First-principles data

Ta3Mo5 (I4mm, #107) by PET-OMAD-S (machine-learned potential) → formation energy -0.11 eV per atom
RhPd4Zn5 (P4/mmm, #123) by r²SCAN → formation energy -0.58 eV per atom
Ca2Pd3Ag (R-3m, #166) by optPBE-vdW → formation energy -0.65 eV per atom
La6NiSn2 (Fm-3m, #225) by DFT-LDA (remark: doubtful: it includes the strain energy of another functional's geometry) → formation energy -0.40 eV per atom